Simulation summary

monoclinic ZrO2 in P21/c, Cl on O's site, charge -1, at a 3-fold site of O, C1 symmetry, atom: the defect's Cl, with 3 Zr and 8 O as neighbours; RPBE at r2SCAN's lattice; single-atom (Einstein) wavenumber (stiffest axis, with all other atoms held): 417 cm-1